r2SCAN+rVV10 with HSE06 band edges predicts that a SrIn2P2(10-12)/BaCu4S3(010) heterostructure, fit 2 has a valence band offset Ev(film) − Ev(substrate) of 0.698 eV and a conduction band offset Ec(film) − Ec(substrate) of 0.834 eV.
r2SCAN+rVV10 with HSE06 band edges predicts that R-3c RhF3(01-12) on R-3c LaAlO3(0001) has a valence band offset Ev(film) − Ev(substrate) of -0.468 eV and a conduction band offset Ec(film) − Ec(substrate) of -2.51 eV.
r2SCAN+rVV10 with HSE06 band edges gives a Bi2Se3(0001)/ThO2(111) heterostructure a valence band offset Ev(film) − Ev(substrate) of 0.975 eV and a conduction band offset Ec(film) − Ec(substrate) of -4.83 eV.
r2SCAN+rVV10 with HSE06 band edges gives a KHgF3(100)/SnTe(100) heterostructure, fit 2 a valence band offset Ev(film) − Ev(substrate) of -2.15 eV and a conduction band offset Ec(film) − Ec(substrate) of -0.241 eV.
r2SCAN+rVV10 with HSE06 band edges gives Fd-3m Ge(100) on Fm-3m MgO(100) a valence band offset Ev(film) − Ev(substrate) of 3.68 eV and a conduction band offset Ec(film) − Ec(substrate) of -2.34 eV. When the interface of Ge with MgO is measured, the valence band offset is 3.68 eV (Ge's edge is the higher, MgO film on n-type Ge(001), XPS core-level) and the conduction band offset is 3.48 eV (MgO's edge is the higher, from measured valence offset and band gaps 7.83 and 0.67 eV, XPS core-level).
r2SCAN+rVV10 with HSE06 band edges gives a CaO(100)/CaMg2Sb2(0001) heterostructure a valence band offset Ev(film) − Ev(substrate) of -2.79 eV and a conduction band offset Ec(film) − Ec(substrate) of 1.35 eV.
r2SCAN+rVV10 with HSE06 band edges predicts that P-3m1 CaI2(0001) on Pm-3m SrTiO3(110) has a valence band offset Ev(film) − Ev(substrate) of 0.130 eV and a conduction band offset Ec(film) − Ec(substrate) of 1.07 eV.
r2SCAN+rVV10 with HSE06 band edges gives I4/mcm BaTe2(112) on F-43m VFeSb(110) a valence band offset Ev(film) − Ev(substrate) of 0.378 eV and a conduction band offset Ec(film) − Ec(substrate) of 0.0129 eV.
r2SCAN+rVV10 with HSE06 band edges predicts that a LaSeF(10-14)/Cu2CdSiTe4(001) heterostructure has a valence band offset Ev(film) − Ev(substrate) of -0.756 eV and a conduction band offset Ec(film) − Ec(substrate) of 0.552 eV.
r2SCAN+rVV10 with HSE06 band edges predicts that a KCuO2(110)/CuInS2(101) heterostructure has a valence band offset Ev(film) − Ev(substrate) of -1.64 eV and a conduction band offset Ec(film) − Ec(substrate) of 0.113 eV.
r2SCAN+rVV10 with HSE06 band edges predicts that P43212 ZnP2(001) on Immm LiC(011) has a valence band offset Ev(film) − Ev(substrate) of 2.68 eV and a conduction band offset Ec(film) − Ec(substrate) of 0.162 eV.
r2SCAN+rVV10 with HSE06 band edges gives R-3m NaInSe2(10-14) on F-43m ZnSe(110) a valence band offset Ev(film) − Ev(substrate) of -0.484 eV and a conduction band offset Ec(film) − Ec(substrate) of -1.04 eV.
r2SCAN+rVV10 with HSE06 band edges predicts that a GdGaO3(110)/rhombohedral MoS2(0001) heterostructure (remark: 4f levels left out) has a valence band offset Ev(film) − Ev(substrate) of -2.18 eV and a conduction band offset Ec(film) − Ec(substrate) of 2.24 eV.
r2SCAN+rVV10 with HSE06 band edges predicts that an Y2Si2O7(110)/CaF2(111) heterostructure has a valence band offset Ev(film) − Ev(substrate) of 2.09 eV and a conduction band offset Ec(film) − Ec(substrate) of -0.786 eV.
r2SCAN+rVV10 with HSE06 band edges gives a RbLuS2(0001)/hexagonal ZnS(0001)A [4H polytype] heterostructure a valence band offset Ev(film) − Ev(substrate) of 2.75 eV and a conduction band offset Ec(film) − Ec(substrate) of 2.54 eV.
r2SCAN+rVV10 with HSE06 band edges predicts that a BaSb2O6(11-20)/AlInAs2(001) [zincblende (100)] heterostructure has a valence band offset Ev(film) − Ev(substrate) of -3.58 eV and a conduction band offset Ec(film) − Ec(substrate) of -0.110 eV.